Simulation summary

Q: What does r2SCAN+rVV10 give for Sr2PtBi (I4/mmm)?
A: The volume is 29.2 Å³/atom.

Task: estimate the r2SCAN+rVV10 result for Li<sub>5</sub>Zn<sub>2</sub>Al<sub>5</sub>H<sub>4</sub> (R-3m).
Answer: computed E<sub>gap</sub> 0.00 eV

Q: What does r2SCAN+rVV10 give for LiPbP (P6<sub>3</sub>/mmc)?
A: The computed E<sub>gap</sub> is 0.00 eV.

Q: What does r²SCAN give for La<sub>2</sub>MgNi<sub>2</sub> (P4/mbm)?
A: The volumetric mass density is 6.15 g/cc, the E<sub>hull</sub> (compound itself excluded from the hull) is -6 meV/atom, the atomization energy per atom is 4.02 eV per atom and the DOS at E<sub>F</sub> is 0.70 per eV per atom.

Task: estimate the a calculation of effective masses (r2SCAN on HSE06's structure, without spin-orbit coupling) result for LiGaO<sub>2</sub> (Pmc2<sub>1</sub>).
Answer: r2SCAN-calculated average m<sub>h</sub>* 2.78 m0, electron DOS mass 0.38 m0, smallest principal value of the conduction-band effective mass tensor 0.34 m0, effective electron mass m<sub>n</sub>* in the direction of largest mass 0.44 m0, vertical energy gap from the conduction band edge to the next band up 3.14 eV and hole DOS mass 4.48 m0

Q: What does r²SCAN give for NaMgHfH5 (R3m)?
A: The volume is 10.1 Å³/atom.

Q: What does r2SCAN, for the best-conducting or the mean polarisation give for Sc<sub>2</sub>Ru<sub>2</sub>Rh<sub>4</sub>C (I4/mmm)?
A: The lowest plasmon resonance energy (max-conductivity or avg. polarization) is 10.05 eV.

Task: estimate the HSE result for Ra<sub>2</sub>AcTaO<sub>6</sub> (R3).
Answer: formation energy from the elements -2.99 eV per atom

Task: estimate the a constant relaxation time in r2SCAN with spin-orbit coupling result for Sr<sub>2</sub>ZnN<sub>2</sub> (I4/mmm) (temperature: 300, doping: 20).
Answer: CRTA Seebeck coefficient α at an n-type carrier density of 10²⁰ cm⁻³ and 300 K -149 μV/K and S (p-type, 10²⁰ cm⁻³, 300 K, constant τ) 224 μV/K

Q: What does GGA-PBE give for MgZnSn (F-43m)?
A: The volumetric mass density is 4.77 g/cc, the E<sub>hull</sub> (compound itself excluded from the hull) is 99 meV/atom, the atomization energy per atom is 1.94 eV per atom and the DOS at E<sub>F</sub> is 0.20 per eV per atom.

Q: What does r²SCAN give for Ag<sub>2</sub>AlIO<sub>6</sub> (Fm-3m)?
A: The volume is 10.9 Å³/atom.

Q: What does r²SCAN give for Sr<sub>3</sub>Pd<sub>3</sub>GeP<sub>2</sub> (P-62m)?
A: The volume is 22.7 Å³/atom.

Task: estimate the HSE06+D3 result for YCuOSe (P4/nmm).
Answer: magnetic moment per atom 0.00 μB/atom

Q: What does rev-vdW-DF2 give for (NF<sub>3</sub>)(CF<sub>4</sub>) (R3m)?
A: The volumetric mass density is 1.87 g/cc and the E<sub>hull</sub> (compound itself excluded from the hull) is 7 meV/atom.

Q: What does r2SCAN+rVV10 give for SCl (Aea2)?
A: The volume is 26.5 Å³/atom.

Q: What does r²SCAN give for SrRhAs (P213)?
A: The formation energy from the elements is -1.00 eV per atom.

Q: What does HSE give for Li<sub>2</sub>HgGeTe<sub>4</sub> (I-4)?
A: The magnetic moment per atom is 0.00 μB/atom.

Q: What does r²SCAN give for NaNi<sub>2</sub>S<sub>3</sub> (P-3m1)?
A: The optical dielectric constant is 13.47, the frequency of the softest optical mode at the Brillouin-zone center is 56 cm-1 and the highest zone-centre vibrational frequency including the LO shift is 386 cm-1.

Q: What does r²SCAN give for β-K<sub>2</sub>CO<sub>3</sub>?
A: The volumetric mass density is 2.47 g/cc and the atomization energy per atom is 4.89 eV per atom.
Measurements on K2CO3 (monoclinic, P21/c) find a density of 2.428 g/cm³.

Task: estimate the r2SCAN+rVV10 result for NaAlTe<sub>2</sub> (I-4m2).
Answer: volumetric mass density 4.21 g/cc and atomization energy per atom 3.20 eV per atom

Q: What does r²SCAN give for BiFeO<sub>4</sub> (Cmmm)?
A: The volumetric mass density is 7.56 g/cc, the E<sub>hull</sub> (compound itself excluded from the hull) is 71 meV/atom and the atomization energy per atom is 4.24 eV per atom.

Q: What does GGA-PBEsol give for MgHfH<sub>4</sub> (R-3m)?
A: The resistivity of a square wire of width 8 nm at 300 K is 21.8 μΩ·cm.

Task: estimate the r2SCAN, for one domain at 0 K result for Sr7H12Br2 (P-6).
Answer: abs(d<sub>33</sub>) 0.0 pC/N

Q: What does r²SCAN give for Sc2Tc (I4/mmm)?
A: The magnetic moment per atom is 0.00 μB/atom.

Q: What does HSE give for TlNi<sub>2</sub>S<sub>3</sub> (Cmcm)?
A: The computed E<sub>gap</sub> is 0.00 eV.

Q: What does HSE give for RbC<sub>2</sub>H (P4/nmm)?
A: The computed E<sub>gap</sub> is 5.96 eV.

Task: estimate the r2SCAN+rVV10, for the best-conducting or the mean polarisation result for PbNbS<sub>2</sub> (P6<sub>3</sub>/mmc).
Answer: lowest plasmon resonance energy (max-conductivity or avg. polarization) 8.98 eV

Task: estimate the r2SCAN+rVV10 result for KIBr<sub>2</sub>Cl<sub>2</sub> (Fmmm).
Answer: formation energy from the elements -0.88 eV per atom

Q: What does r2SCAN+rVV10 give for Rb<sub>2</sub>PtSe<sub>2</sub> (Immm)?
A: The volume is 28.7 Å³/atom.

Task: estimate the HSE result for BaSrHfZrO6 (F-43m).
Answer: volume 14.4 Å³/atom

Q: What does r²SCAN give for monoclinic NaSbS<sub>2</sub> (C2/c)?
A: The electron effective mass is 0.33 m0.

Q: What does r2SCAN+rVV10 with independent particles and r2SCAN+rVV10's gap give for CsPt<sub>2</sub>S<sub>3</sub> (R-3m)?
A: The high-frequency dielectric constant ε<sub>∞</sub> in the independent-particle approximation is 8.33 and the polarization anisotropy of the absorption onset is 0.09 eV.